Simulation summary

Calculations on RbFr5H2Cl4 in Cm, #8 (pair arrangement: intermediate) with r2SCANh yield a computed maximum bandgap in the neighbourhood of the Fermi energy of 3.700 eV and a computed E_LUMO − E_HOMO of 3.700 eV.
Calculations on Mo substituting for V (next to 6 N) in Zr4V2C3N3 in P3m1 (1 in 6) with DFT-r2SCAN yield an energy of substitution of 1.31 eV.